Simulation summary

Calculations on Ti₂N₂S (space group P3̄m1) with HLE17 yield a near-Fermi-level density of states (DOS, window half-width ≈ 0.2 eV) of 0.042 states/eV per atom. Calculations on HfZr₃CN₃ (space group Amm2) with r2SCAN yield a near-Fermi-level density of states (DOS, window half-width ≈ 0.2 eV) of 0.269 states/eV per atom. With HSE06, we obtain for AlRhPdZn (space group F-43m) a near-Fermi-level density of states (DOS, window half-width ≈ 0.2 eV) of 0.283 states/eV per atom and a ⟨vF⟩ of 7.237 10⁵ m/s. Calculations on Al₃RhMg₂ (space group R3̄m) with PBEsol yield a near-Fermi-level density of states (DOS, window half-width ≈ 0.2 eV) of 0.331 states/eV per atom, a Hill shear modulus of 61.44 GPa, a modulus of elasticity (Hill average) of 152.3 GPa, a C11 of 163.9 GPa, a C12 of 54.97 GPa and a C13 of 55.70 GPa.